Computed values

hydroxylated m-HfO₂(1̄11) slab with 2.3 singly coordinated and 2.3 bridge-bonded OH groups per nm² of surface, surface Hf atom (bonded to 6 O, and to Cl of the adsorbate; 1.8 Å below the adsorbate-free surface's top heavy atom; one of 2 alike) beside intact adsorbed InCl3, coverage 0.76 per nm² | r2SCAN on r2SCAN+rVV10 geometries | Bader charge of Hf (ground state) 2.64 e | Bader charge of Hf (with the core hole, counting its charge) 2.77 e | range of the initial-state Hf 4f7/2 shifts over the like atoms (highest less lowest) 0.10 eV